When Li2SiSrTe4 (I-42m) (+0.8% biaxial strain parallel to (001)) is calculated with DFT (PBEsol), the lowest zone-center optical phonon frequency (negative if imaginary) is 47.32 cm-1.